Simulation summary

a mean-field microkinetic model on rev-vdW-DF2 (worse than guessing on published processes) predicts that thermal ALD of copper films on the Cu(111) substrate by sequential exposures to [Cu(acac)2] and O3 (doses: 10 Pa for 2 s then 100 Pa for 10 s, with 5 s purges, acac: acetylacetonate) (remark: this model missed its lab check; the growth of metal is probably false, as such processes give oxides; the precursor already loosens a ligand as it lands; the model has no sink for the precursor's carbon, so any that stays limits growth; no sign that the precursor is stable; saturation is unsure, as dense layers rebuild the surface; the precursor may go on decomposing, so the real window may end far lower; the film may be impure) has a highest temperature of the ALD window (scanned from 50 to 400 °C) of 325 °C. a mean-field microkinetic model on RPBE//rev-vdW-DF2 (worse than guessing on published processes) predicts that thermal atomic layer deposition of iridium on the Ir(211) surface from Ir(EtCp)(chd) followed by NH3 (doses: 10 Pa for 2 s then 100 Pa for 10 s, with 5 s purges, chd: 1,3-cyclohexadiene) (remark: this model missed its lab check; every site acts as a step edge in the model; the precursor already loosens a ligand as it lands; the model has no sink for the precursor's carbon, so any that stays limits growth; no sign that the precursor is stable; near this end, growth that counts as self-limited may still rise with the dose) has a highest temperature of the ALD window (scanned from 50 to 400 °C) of 350 °C.